When a (112̄0)-oriented surface of LaAlSi₂ (P3̄m1) (8.3 Å film) is calculated with HISS+SOC (remark: doubtful: it includes the strain energy of another functional's geometry), the surface formation energy is 0.99 J/m². When a (100)-oriented surface of Na₂CrO₄ (I4̄2m) (8.3 Å film) is calculated with PBEsol, the E_vac − E_CBM is 4.25 eV.